DFT results

- bare TiN(100), O atom (bonded to C, and to Ti of the surface) of intact adsorbed CF3COOH, coverage 0.86 per nm²: PBEsol ΔSCF on r²SCAN+rVV10 geometries (remark: its lab check passed, but had no case like this; at best metastable, as a reacted form is lower) O 1s core-level binding energy relative to EF (calibrated against one experimental peak) 531.67 eV
- step-and-terrace 4H-SiC(0001̄) surface, H-covered, with a step height of one bilayer, reaction SiH2Cl2(g) + H* → SiH2Cl* + HCl(g) (exchange with a surface group; the two bonds swap partners) at a surface Si atom at a step's edge, 2.62 nm² cell: RPBE//r²SCAN+rVV10 (remark: not checked against measurements; a higher saddle may lie on the way) energy barrier measured from the adsorbed state 2.59 eV, transition-state energy relative to the separated reactants 2.77 eV, reverse barrier from the adsorbed products 1.59 eV, overall energy barrier including desorption (largest rise from any state to a later one) 2.77 eV
- isolated neutral N–Pt atom pair, lowest electronic state found, relative to the separate atoms: scalar-relativistic r²SCAN (remark: not checked against measurements; lacks spin-orbit coupling, which matters here) E_int at R = 1.4 Å -0.965 eV, E_int at R = 1.5 Å -3.099 eV
- Cu2O(100) with 5.6 bridging OH per nm² (a model of copper's native oxide), reaction O-H* + WCl5 → O-WCl4* + HCl, 1.43 nm² cell, gas at 10 Pa: transition-state theory on optB88-vdW//r²SCAN+rVV10 (remark: r2SCAN+rVV10 missed its lab check on sticking probabilities; a lower, reacted state exists; with estimated vibrations) base-10 logarithm of the reverse rate coefficient in s⁻¹ at 250 °C 7.6, log10 of the fraction of impinging molecules that react at 250 °C 0.0
- gaseous TeMe(NHMe)⁺, doublet, cation of: methyl(methylamido)tellurium: ωB97X-D3(BJ) charge on the Te atom from Hirshfeld population analysis (HPA) 0.63 e, Hirshfeld (stockholder) charge of the coordinated methyl group 0.13 e, Hirshfeld charge on the methylamido ligand 0.24 e, unpaired spin population on tellurium from Hirshfeld analysis 0.59, CH3 spin population (Hirshfeld) 0.03, Hirshfeld spin population on the methylamido ligand 0.38
- protonolysis reaction AlCl₃(g) + H₂O₂(g) → Al(OOH)Cl₂(g) + HCl(g): collision-limit rate theory on r²SCAN-D4//ωB97X-D3(BJ) (remark: the same calculation in ωB97M-V missed its lab check on rates; no saddle was found, and the real rate may be far lower; a second search found a slower path, over a saddle) upper limit to log₁₀ k at 100 °C (high-pressure limit, k in cm³ molecule⁻¹ s⁻¹) -9.9, upper limit to log₁₀ k at 200 °C (high-pressure limit, k in cm³ molecule⁻¹ s⁻¹) -9.8, upper limit to log₁₀ k at 300 °C (high-pressure limit, k in cm³ molecule⁻¹ s⁻¹) -9.8, upper limit to log₁₀ k at 400 °C (high-pressure limit, k in cm³ molecule⁻¹ s⁻¹) -9.8
- zinc-blende ZnS [F-43m], Sn on Zn's site, net spin 0 μB at charge +2 and 1 μB at charge +1: HSE06 (remark: such values missed their lab check) Franck–Condon shift dFC in charge state +2, from the geometry of charge state +1 0.71 eV, S (q = +2, from the q = +1 geometry) 20, 1D effective phonon energy ħΩ, charge +2, +2/+1 CCD 35 meV, Franck–Condon shift dFC in charge state +1, from the geometry of charge state +2 0.74 eV, S (q = +1, from the q = +2 geometry) 22, 1D effective phonon energy ħΩ, charge +1, +2/+1 CCD 32 meV
- elementary step TiI* → Ti* + I* on the Si-terminated (111) surface of C54-TiSi₂: rev-vdW-DF2 titanium-iodine distance in the activated complex (bond being broken) 4.12 angstrom, magnitude of the imaginary frequency at the transition state in the rigid-slab approximation 19 cm⁻¹, Bader charge on the adsorbate in the transition state (net) 0.52 e, ZPE correction to Ea,fwd -0.01 eV
- freestanding (100)-oriented cubic fluorite CeO₂ (Fm-3m) film 6 cation layers thick, bare: HSE06 on r²SCAN+rVV10 geometries (remark: this method missed its lab check; the k-mesh can miss a band edge) mean bulk-based ionization potential (IP) of the top and bottom surfaces 8.30 eV
- the reaction SiHF2* → SiHF* + F* on Si-terminated CoSi2(111): r²SCAN+rVV10//rev-vdW-DF2 (remark: not checked against measurements) reaction energy with each species adsorbed separately 0.18 eV
- isolated neutral K–Fe atom pair, lowest electronic state found, relative to the separate atoms: scalar-relativistic LDA (remark: not checked against measurements) E_int at R = 0.5 Å 943.7 eV, E_int at R = 0.6 Å 523.1 eV, E_int at R = 0.7 Å 283.1 eV, E_int at R = 0.8 Å 161.6 eV, E_int at R = 0.9 Å 98.37 eV, E_int at R = 1 Å 62.31 eV
- gas-phase dissociative electron attachment e⁻ + SnH2(NCMe) → SnH(NCMe)⁻ (as loosely held pieces) + H, NCMe: acetonitrile: CCSD(T)//ωB97X-D3(BJ) (remark: not checked against measurements) thermodynamic energy threshold E_thr at 0 K 1.56 eV